First-principles data

C4H7N3Te2 in P21/c; rMS-RPBEl (remark: doubtful: the cells may differ in a second way, such as a distortion that only some of them made, so their differences needn't come from the stated change); average electron effective mass 0.36 m_e
orthorhombic Cu3In2Bi in Amm2; PBEsol+D3(BJ); density of electronic states g(E) within roughly 0.2 eV on either side of the Fermi level 0.341 states/eV per atom
monoclinic C3H8ClNO4 in P21/c, at 3 GPa; r²SCAN+D3(BJ)-ATM; average electron effective mass 1.35 m_e
BaAs2O6 in C2/c, -0.75% uniaxial strain along [001]; HSE06; distance from oxygen to the furthest atom in its first coordination sphere 1.883 angstrom; average strain perpendicular to the loading direction 0.249 %
monoclinic Zr4PdPt3Ge4 in Pm; LDA (remark: doubtful: the average over energy may be far from the value at the Fermi level itself, and can even change the other way); density of electronic states g(E) within roughly 0.4 eV on either side of the Fermi level 0.310 states/eV per atom
rhombohedral Ti7Mo6 in R-3m, +1.5% biaxial strain in the (0001) plane, other dimensions held; r²SCAN; ⟨d_NN⟩ 2.685 angstrom; shortest Ti–neighbor distance in the first coordination shell 2.426 angstrom; distance from titanium to the furthest atom in its first coordination sphere 3.261 angstrom
orthorhombic Co3B2 in Imma; PBEsol; ΔE_f -0.09 eV/atom
orthorhombic nickel(III) oxide in Cmcm; PBEsol; density of electronic states g(E) within roughly 0.2 eV on either side of the Fermi level 0.492 states/eV per atom; spin polarization near the Fermi level -18.94 %; largest atomic spin magnetic moment 1.366 μB
monoclinic Na2PdO3 in C2/m; PBEsol (remark: doubtful); directional harmonic mean hole mass ⟨1/m_h*⟩⁻¹ 2.044 m_e
Pt5NiSi6 in C2/m, on the lattice of Co5NiSi6; PBEsol; density of electronic states g(E) within roughly 0.4 eV on either side of the Fermi level 0.237 states/eV per atom
tetragonal Rb2CaMgSb2 in P-4m2, -1% uniaxial strain along [001]; r²SCAN; average electron effective mass 0.19 m_e
Ti5W4 in I4/mmm; r²SCAN; density of electronic states g(E) within roughly 0.2 eV on either side of the Fermi level 1.342 states/eV per atom
HSbS2 in C2/m; SCAN; average electron effective mass 0.41 m_e
tetragonal MgSi2 in P42/mnm; LDA; density of electronic states g(E) within roughly 0.2 eV on either side of the Fermi level 0.498 states/eV per atom
orthorhombic Co5Al6 in Immm; HSE06; ΔE_f -0.39 eV/atom
CdS in I-4m2, on the lattice of MnS; r²SCAN; directional harmonic mean hole mass ⟨1/m_h*⟩⁻¹ 0.383 m_e; elastic stiffness coefficient c11 135.1 GPa; elastic stiffness coefficient c12 123.2 GPa; elastic stiffness coefficient c13 127.5 GPa; elastic stiffness coefficient c33 120.4 GPa; elastic stiffness coefficient c44 7.90 GPa; vs experiment: unstrained CdS (P63mc): hole mass 0.8 m_e (300 K)